According to MACE-MPA-0 (machine-learned potential), cubic TiMnRhPb (F-43m, No. 216) has a formation energy of -0.12 eV/atom.
At the MACE-MPA-0 (machine-learned potential) level, Mg4SO3 (Amm2) shows a formation energy of -2.27 eV/atom.
At the PET-OMAD-S (machine-learned potential) level, La2YGe (P4/mmm) shows a formation energy of -0.48 eV/atom.
According to HSE06, trigonal V3WAl2C2 (P3m1, No. 156) (remark: doubtful: it includes the strain energy of another functional's geometry) has a formation energy of -0.50 eV/atom.
According to optB88-vdW, monoclinic AsSeCl (P21/m, No. 11) has a formation energy of -0.47 eV/atom.
According to r²SCAN+D3(BJ), monoclinic Cs2NaRhI4Br2 (C2/m, No. 12) has a formation energy of -1.45 eV/atom.
At the AM05 level, HfZrCr4 (F-43m) shows a formation energy of -0.07 eV/atom.
At the PBEsol level, trigonal MgLaAg2Hg2 (P-3m1, No. 164) shows a formation energy of -0.33 eV/atom.
According to MACE-MPA-0 (machine-learned potential), monoclinic Sc8Se7S5 (C2, No. 5) has a formation energy of -1.80 eV/atom.
At the LDA level, rhombohedral MgHg3SeTe3 (R3m, No. 160) (remark: doubtful: it includes the strain energy of another functional's geometry) shows a formation energy of -0.30 eV/atom.
According to MACE-MPA-0 (machine-learned potential), Ir2NiAgAl4 (Cmmm) has a formation energy of -0.61 eV/atom.
At the r²SCAN+D3(BJ) level, triclinic GaBr2I (P-1, No. 2) shows a formation energy of -1.03 eV/atom.